Computed values

- orthorhombic NdMg2Ni (Cmcm), (010) face: RPBE (remark: on (010), nearest to Mg and Ni) DFT-RPBE N2 dissociation barrier starting from the gas-phase molecule 0.21 eV, ΔE‡(N2* dissociation, RPBE) 0.62 eV, ETS for N2 dissociation in RPBE 0.21 eV, DFT-RPBE energy of side-by-side N2 dissociation products -1.31 eV
- monoclinic Y2Rh2Al (C2/c), (11-1) face: RPBE (remark: on (11−1), nearest to Rh and Y) DFT-RPBE N2 dissociation barrier starting from the gas-phase molecule 0.08 eV, ΔE‡(N2* dissociation, RPBE) 0.90 eV, ETS for N2 dissociation in RPBE 0.08 eV, DFT-RPBE energy of side-by-side N2 dissociation products -0.83 eV
- rhombohedral Li3Ca3Zn2P2 (R3m), (0001) face: RPBE DFT-RPBE N2 dissociation barrier starting from the gas-phase molecule 1.22 eV, ΔE‡(N2* dissociation, RPBE) 1.41 eV, ETS for N2 dissociation in RPBE 1.22 eV, RPBE molecular adsorption energy of N2 -0.19 eV, DFT-RPBE energy of side-by-side N2 dissociation products -0.42 eV
- Lu2Ru5B4 (Fmmm), (010) surface: RPBE DFT-RPBE N2 dissociation barrier starting from the gas-phase molecule 0.00 eV, ΔE‡(N2* dissociation, RPBE) 0.99 eV, ETS for N2 dissociation in RPBE -0.11 eV, RPBE molecular adsorption energy of N2 -1.10 eV, DFT-RPBE energy of side-by-side N2 dissociation products -1.44 eV
- monoclinic LaNiAl (C2/m), (001) face: RPBE (remark: on (001), nearest to Al and Ni) DFT-RPBE N2 dissociation barrier starting from the gas-phase molecule 0.21 eV
- OsRh6Ir4 (C2/m), (51-1) surface: RPBE DFT-RPBE N2 dissociation barrier starting from the gas-phase molecule 1.91 eV, ΔE‡(N2* dissociation, RPBE) 2.16 eV, ETS for N2 dissociation in RPBE 1.91 eV, RPBE molecular adsorption energy of N2 -0.25 eV, DFT-RPBE energy of side-by-side N2 dissociation products 0.26 eV
- monoclinic La2Ni2Zn (C2/c), (100) face: RPBE DFT-RPBE N2 dissociation barrier starting from the gas-phase molecule 0.00 eV, ΔE‡(N2* dissociation, RPBE) 0.46 eV, RPBE molecular adsorption energy of N2 -0.90 eV, DFT-RPBE energy of side-by-side N2 dissociation products -2.14 eV
- La2Ir2Al (C2/c), (11-1) surface: RPBE DFT-RPBE N2 dissociation barrier starting from the gas-phase molecule 0.43 eV, ΔE‡(N2* dissociation, RPBE) 1.13 eV, ETS for N2 dissociation in RPBE 0.43 eV, RPBE molecular adsorption energy of N2 -0.70 eV, DFT-RPBE energy of side-by-side N2 dissociation products -0.16 eV
- orthorhombic TbNiGa2 (Cmcm), (010) face: RPBE (remark: on (010), nearest to Ga) DFT-RPBE N2 dissociation barrier starting from the gas-phase molecule 1.24 eV, ΔE‡(N2* dissociation, RPBE) 1.51 eV, ETS for N2 dissociation in RPBE 1.24 eV, DFT-RPBE energy of side-by-side N2 dissociation products 0.10 eV